| Crystal | Case | Method | Remark | Energy relative to the wurtzite-type (B4) structure [meV per formula unit] |
|---|---|---|---|---|
| Li/In co-doped rocksalt ZnO with 25% Li and 25% In on the cation sites | zero stress, one Zn24Li12In12O48 special quasirandom structure (SQS) | DFT-LDA | the same calculation in r2SCAN+rVV10 missed its lab check | -29.8 |
| Sb-doped zinc-blende AlN (4.17% of cations replaced) | zero stress, one Al46Sb2N48 special quasirandom structure (SQS) | GGA-PBEsol | not checked against measurements | 47.6 |